We ran DFT (PBEsol) on trigonal Ir2Pt (No. 164) and found that its DOS within ~0.2 eV of E_F is 1.152 states/eV per atom and its Fermi velocity averaged over the Fermi surface is 4.901 10⁵ m/s.
We ran DFT-LDA on antimony at the germanium position (next to 2 C and 2 Ge) in tetragonal Ge4SiC (No. 119) (on 1 of 20 sublattice sites) and found that its DOS within ~0.4 eV of E_F is 0.138 states/eV per atom.
We ran r2SCAN meta-GGA on monoclinic In8AsP2Sb5 (No. 8) and found that its ΔH_f is -0.3 eV/atom.
We ran PBEsol+DMFT on VMo4Si10 (I4/mmm) and found that its maximum dynamically screened moment of a d shell in the paramagnetic state is 0.197 μB and its maximum instantaneous local moment of a d shell is 1.817 μB.
When rhombohedral TiSi5C6 (No. 146) is calculated with r2SCAN meta-GGA, the lattice constant a is 5.440 Å and the length of lattice vector c is 15.14 Å.
When the (10-10) surface of Ca2Pd3Sb (P63/mmc) (14.5 Å film) is calculated with DFT (PBEsol), the surface formation energy is 1.1 J/m2.
When KMg2Zn2Bi3 (R-3m) is calculated with PET-OMat-S (machine-learned potential) (remark: doubtful: the cell and its end members may not have kept one structure), the mixing enthalpy with respect to R-3m KMg4Bi3 and R-3m KZn4Bi3 is -17.45 meV per atom.
We ran PET-MAD-S 1.6 (machine-learned potential) on orthorhombic Mg3PdGa (No. 59) and found that its isotropic shear modulus μ (Hill approximation) is 28.48 GPa, its E_VRH is 74.27 GPa, its Poisson's ratio (Hill) is 0.304, its longitudinal wave velocity of the polycrystalline aggregate is 4.786 km/s, its isotropic aggregate V_S is 2.540 km/s and its elastic Debye temperature θ_D is 318.2 K.